1. WMoS2Se2 [Pm], N substituting for S (site 3 of 4), 12.5% N: HSE06 (remark: doubtful) total spin magnetic moment of the cell 0.009 Bohr magnetons, maximum spin magnetic moment on a single atom 0.004 Bohr magnetons
2. GaAl3As4 [R3m], (11-20) surface, 6.0 Å film: PBE+D3 electron affinity (EA) 4.89 eV
3. ScRuP [P-62m]: WC density of states within about 0.4 eV of the Fermi energy 0.380 states/eV per atom
4. FePtNi$_{2}$(11$\bar{2}$0) [P$\bar{6}$m2, No. 187], 6.6 Å film: PBE density of states within about 0.2 eV of the Fermi energy 1.118 states/eV per atom, electron spin polarization in an energy window around E$_{F}$ -55.30 %, maximum spin magnetic moment on a single atom 3.025 Bohr magnetons
5. GaAlN2 [R3m], (11-20) surface, 9.4 Å film: r2SCAN average nearest-neighbor distance ⟨d$_{NN}$⟩ 1.859 Å, distance between the top and bottom atomic planes of the slab 7.959 Å, shortest interatomic distance 1.785 Å
6. GeSiO4 [C2221], (110) surface, 5.1 Å film: HSE06@PBE calculated band gap 6.11 eV
7. InAl$_{5}$N$_{6}$ [Cm, No. 8], aluminum-site tin (site 5 of 5), 1 in 15: PBE calculated width of the largest electronic gap close to E$_{F}$ 1.958 eV, calculated HOMO-LUMO energy gap ΔE$_{HL}$ 0.000 eV
8. Ga$_{2}$AsSb [P3m1, No. 156]: PBEsol V/N 25.6 Å^3/atom
9. rutile-type silicon dioxide, neutral silicon vacancy defect, 24-atom cell: r2SCAN (remark: doubtful: the moment doesn't fit the electron count, so bands are partly filled on this k-mesh) total spin magnetic moment of the cell 3.875 Bohr magnetons, maximum spin magnetic moment on a single atom 0.518 Bohr magnetons
10. HfZrSe$_{2}$Te$_{2}$ [Pm, No. 6], nanosheet, 2 layers: PBEsol density of states within about 0.2 eV of the Fermi energy 0.204 states/eV per atom
11. copper(111) [Fm$\bar{3}$m, No. 225], 6.2 Å film: PBEsol (remark: doubtful) density of states within about 0.2 eV of the Fermi energy 0.351 states/eV per atom
12. SnSiGe2 [I-42d], (110) surface, 10.3 Å film, hydrogen-capped: HSE06@PBE calculated minimum direct band gap 1.557 eV
13. TaMnGe4 [C2/m]: PET-OMat-S (machine-learned potential) bulk modulus 100 GPa
14. scheelite-type strontium molybdate [I4$_{1}$/a, No. 88], neutral strontium vacancy defect, 24-atom cell: HSEsol calculated width of the largest electronic gap close to E$_{F}$ 3.474 eV, calculated HOMO-LUMO energy gap ΔE$_{HL}$ 0.434 eV, total spin magnetic moment of the cell 2 Bohr magnetons, maximum spin magnetic moment on a single atom 0.520 Bohr magnetons
15. H$_{5}$P$_{3}$O$_{10}$ [P$\bar{1}$, No. 2]: LDA V/N 8.7 Å^3/atom
16. AgBeP [P4/nmm, No. 129]: PBE density of states within about 0.4 eV of the Fermi energy 0.067 states/eV per atom